Computed values

Calculations on Cs<sub>2</sub>HI (P4/mbm, tetragonal) (ε<sub>biax</sub> = +1% in the (001) plane) with r²SCAN yield a perpendicular strain ε<sub>⊥</sub> along the (001) normal of -0.320 %. Calculations on CIN (P4/nmm, tetragonal) with r2SCAN+rVV10 yield a hole effective mass (harmonic mean over directions) of 1.482 m₀.